First-principles data

| Compound | Symmetry | System | Theory | Largest local d moment surviving at long times in the paramagnet [Bohr magnetons] | max. d-shell μ_inst [Bohr magnetons] |
|---|---|---|---|---|---|
| SrCo3B2 | P6/mmm | neutral V_B, periodic cell with 36 atoms | PBEsol+DMFT | 0.176 | 1.386 |